DFT results

CH2CHOH adsorbed on the Rh (111) facet | detailed balance with unit sticking on r2SCAN+rVV10//rev-vdW-DF2 (remark: the same calculation in rev-vdW-DF2 missed its lab check on binding energies; the slab's lower magnetic state isn't used) | log10 of the desorption rate constant in s⁻¹ (200 °C): 1.0 | log10 of the desorption rate constant in s⁻¹ (300 °C): 3.9 | log10 of the desorption rate constant in s⁻¹ (400 °C): 5.9
aqueous conversion of [RuO(H2O)5]²⁺ (octahedral, triplet) to [Ru(OH)2(H2O)4]²⁺ (octahedral, singlet), balanced by liquid water | ωB97M-V/SMD//B3LYP-D4 with no outer waters (remark: not checked against measurements) | standard Gibbs energy change at 25 °C: 20.2 kJ/mol
Si(001)-(2×1) surface covered with adsorbed chlorine, band of the Ge-Cl stretch of Cl bonded to Ge (one mode per cell) at the reacting site before the step GeH4(g) + Cl* → GeH3* + HCl(g) (at a surface Ge atom next to Si), 2.4 nm² cell | PBEsol | harmonic wavenumber: 392 cm-1
Cu(CH3) adsorbate on the aluminum-terminated (001) face of θ-CuAl2 | rev-vdW-DF2 | shortest bond from adsorbate Cu to surface Cu: 2.41 Å | shortest bond from adsorbate Cu to surface Al: 2.56 Å | Cu-C bond length within the adsorbate: 1.95 Å | C-H bond length within the adsorbate: 1.10 Å
amorphous indium gallium zinc oxide with an atomic ratio of In:Ga:Zn = 3:1:1, O atom (bonded to 4 In at 2.18 to 2.32 Å), defect-free, quenched sample 2 | r2SCAN with semicore states (remark: such values missed their lab check; a learned potential made the glass) | quadrupole coupling C_Q of ¹⁷O: -1.81 MHz
F-terminated m-HfO2(-111) (18.3 F nm⁻²), reaction Hf(NH2)3* + F* → Hf vacancy + HfF(NH2)3(g) at a top Hf atom (originally bonded to already come out onto the surface, 6.3 Å from its site, and has 6 F), in a rebuilt form of the surface, 1.31 nm² cell | HSE06-D3(BJ)//r2SCAN+rVV10 (remark: not checked against measurements; the surface has many rebuilt forms, and lower ones may exist; the surface is metastable, as it has a lower form) | desorption energy of the etch product: 4.06 eV
HCOOH* dissociation to CHOH* + O* on CO/Ru(0001) with 5.9 CO species/nm², 1.02 nm² cell | harmonic transition-state theory on rev-vdW-DF2 (remark: this method missed its lab check on clean surfaces' barriers) | log10 of the forward rate constant in s⁻¹ (200 °C): 2.7 | log10 of the forward rate constant in s⁻¹ (300 °C): 4.5 | log10 of the forward rate constant in s⁻¹ (400 °C): 5.7
reactant complex of the gas-phase reaction Zr(N(CH3)2)4 + HOSiH2OSiH2OH → Zr(OSiH2OSiH2OH)(N(CH3)2)3 + HN(CH3)2, singlet; second reactant: a molecular model of a pair of neighbouring silanols; surface modeled: silica | PW6B95-D3(BJ)//ωB97X-D3(BJ) (remark: not checked against measurements) | enthalpy at 298 K relative to the separated reactants: -89.6 kJ/mol
gaseous LaMe, name: methyllanthanum | ωB97X-D3(BJ) | Hirshfeld charge on the La atom: 0.29 e | Hirshfeld charge on the methyl ligand: -0.29 e
bare Mo(110) slab, full inhibitor layer of pyridine (bound by pyridine → C5H4N* + ½ H2), 1.54 nm² cell, 4.6 molecules per nm² | r2SCAN+rVV10 | mean length of the C-Mo bonds to the surface: 2.32 Å | mean length of the N-Mo bonds to the surface: 2.28 Å | mean Bader charge of a molecule's largest adsorbed fragment: -0.95 e | change in the cell's dipole moment from the uninhibited surface (positive if its positive end points outward): 1.82 e Å
am-InGaZnO4, Ga atom (bonded to 4 O at 1.84 to 1.87 Å) (the 3rd highest in coupling of 3 such), defect-free, quenched sample 8 | HSE06 on r2SCAN geometries (remark: such values missed their lab check; a learned potential made the glass) | quadrupole coupling C_Q of ⁷¹Ga: -9.4 MHz
SrHgPb (P6_3mc), r2SCAN structure | HSE06 + Boltzmann transport with a constant mean free path (remark: not checked against measurements) | transverse orbital magnetoresistance Δρ/ρ (averaged over three axes, with field times mean free path at 100 T nm): 6.8 % | transverse orbital magnetoresistance Δρ/ρ (averaged over three axes, with field times mean free path at 1000 T nm): 180 % | longitudinal orbital magnetoresistance Δρ/ρ (averaged over three axes, with field times mean free path at 100 T nm): 2.1 % | longitudinal orbital magnetoresistance Δρ/ρ (averaged over three axes, with field times mean free path at 1000 T nm): 23 %
CH4 adspecies on the Si-terminated (011) surface of IrSi (cell axes b < a < c) | detailed balance with unit sticking on r2SCAN+rVV10//rev-vdW-DF2 (remark: the same calculation in rev-vdW-DF2 missed its lab check on binding energies) | log10 of the desorption rate constant in s⁻¹ (200 °C): 10.8 | log10 of the desorption rate constant in s⁻¹ (300 °C): 11.0 | log10 of the desorption rate constant in s⁻¹ (400 °C): 11.0
fluorite-type CoSi2 (Fm-3m), P migration by the vacancy mechanism, path: the lowest for long-range travel, on Si's site, paired with a vacancy of Si | PBEsol (remark: a rival form or path lies close; not checked against measurements) | migration barrier at a hydrostatic volume change of -1.5%: 2.130 eV | migration barrier at a hydrostatic volume change of +1.5%: 2.015 eV | migration barrier at -2% biaxial strain in the (001) plane in the most favourable orientation: 1.947 eV | migration barrier at +2% biaxial strain in the (001) plane in the most favourable orientation: 1.695 eV | migration barrier at -1% strain under uniaxial stress along [100] in the most favourable orientation: 1.982 eV | migration barrier at +1% strain under uniaxial stress along [100] in the most favourable orientation: 2.013 eV
Al(CH3)3* + TaBr5* → Al(CH3)3Br* + TaBr4* on Al3Ta(110) (Al termination) | r2SCAN+rVV10//rev-vdW-DF2 (remark: the same calculation in rev-vdW-DF2 missed its lab check; close to its periodic image, so may depend on the cell's size; only an estimate, as no saddle converged; further bonds break past the saddle) | activation barrier from the separately adsorbed reactants: 0.79 eV
antipolar Pbca-ZrO2 with 6.25% of the host cations replaced by lead and 3.12% of the oxygen sites left vacant to compensate, stress-free, one quasi-random Zr30Pb2O62 cell | HSE06 on r2SCAN+rVV10 geometries (remark: not checked against measurements) | calculated band gap (counting any defect levels): 4.02 eV